First-principles data

Zr3TiTa4Si4 (I4mm, tetragonal) by HSE → density of states within about 0.4 eV of the Fermi level 0.327 states/eV per atom, highest zone-centre vibration of the computed cell 377.9 cm⁻¹, energy of mixing from ZrTaSi and TiTaSi in the P4/nmm structure 13.48 meV/atom
Pd2PtSe6 (R-3, rhombohedral) by r²SCAN+rVV10 → density of states within about 0.4 eV of the Fermi level 0.347 states/eV per atom, highest zone-centre vibration of the computed cell 232.3 cm⁻¹, energy of mixing from PdSe2 and PtSe2 in the P-3m1 structure 4.356 meV/atom